Calculated properties

At the ωB97M-V//ωB97X-D3(BJ) level, the gas-phase dissociation AsClBr2⁻ → AsBr2⁻ + Cl (remark: not checked against measurements; a ground state's spin is unsure) shows a 0 K dissociation energy of 3.16 eV.
According to ωB97M-V//ωB97X-D3(BJ), SnS2⁺ → S⁺ + SnS in the gas phase (remark: not checked against measurements) has a 0 K dissociation energy of 3.09 eV.
At the ωB97M-V//ωB97X-D3(BJ) level, the gas-phase H-loss channel [SnH2F]⁺ → [SnHF]⁺ + H (remark: not checked against measurements) shows a 0 K dissociation energy of 2.86 eV.
According to ωB97M-V//ωB97X-D3(BJ), the gas-phase dissociation TeMe(NCO)⁻ → Te(NCO) + CH3⁻ (remark: not checked against measurements) has a 0 K dissociation energy of 3.58 eV.
According to ωB97M-V//ωB97X-D3(BJ), the gas-phase dissociation GaMe2I⁺ → GaMe2⁺ + I (remark: not checked against measurements) has a 0 K dissociation energy of 0.55 eV.
According to ωB97M-V//ωB97X-D3(BJ), the gas-phase dissociation Si(NMe2)3(NEtMe)⁺ → Si(NMe2)3⁺ + NEtMe (remark: not checked against measurements) has a 0 K dissociation energy of 1.84 eV.
At the ωB97M-V//ωB97X-D3(BJ) level, the gas-phase dissociation Al(C5Me5)Me⁻ (rearranged) → AlMe + C5Me5⁻ (remark: not checked against measurements) shows a 0 K dissociation energy of 1.43 eV.
At the ωB97M-V//ωB97X-D3(BJ) level, the gas-phase dissociation SnMeF3⁺ → SnMeF2 + F⁺ (remark: not checked against measurements) shows a 0 K dissociation energy of 10.76 eV.
At the ωB97M-V//ωB97X-D3(BJ) level, the gas-phase dissociation RuCp(CO)⁻ → Ru(CO)⁻ + Cp (remark: not checked against measurements) shows a 0 K dissociation energy of 3.74 eV.
According to ωB97M-V//ωB97X-D3(BJ), the gas-phase dissociation MoH2Cl4⁺ (in loosely held pieces) → MoH2Cl3⁺ (rearranged) + Cl (remark: not checked against measurements) has a 0 K dissociation energy of 2.95 eV.
At the ωB97M-V//ωB97X-D3(BJ) level, the gas-phase dissociation SiMe3(NCO)⁺ → SiMe3⁺ + NCO (remark: not checked against measurements) shows a 0 K dissociation energy of 1.81 eV.
At the ωB97M-V//ωB97X-D3(BJ) level, the gas-phase dissociation SnH2(NCMe)⁻ (in loosely held pieces) → SnH(NCMe) + H⁻ (NCMe: acetonitrile) (remark: not checked against measurements) shows a 0 K dissociation energy of 2.98 eV.
According to ωB97M-V//ωB97X-D3(BJ), the gas-phase dissociation SiPh(OMe)2⁺ → Si(OMe)2 + Ph⁺ (remark: not checked against measurements) has a 0 K dissociation energy of 4.52 eV.
According to ωB97M-V//ωB97X-D3(BJ), the gas-phase dissociation AlH(OEt)⁺ → Al(OEt) + H⁺ (remark: not checked against measurements) has a 0 K dissociation energy of 8.12 eV.
At the ωB97M-V//ωB97X-D3(BJ) level, the gas-phase F-loss channel [SnOF2]⁺ → [SnOF]⁺ + F (remark: not checked against measurements; a ground state's spin is unsure) shows a 0 K dissociation energy of 3.11 eV.
At the ωB97M-V//ωB97X-D3(BJ) level, the gas-phase dissociation ZrOBr⁻ → ZrO⁻ + Br (remark: not checked against measurements; spin-contaminated) shows a 0 K dissociation energy of 4.55 eV.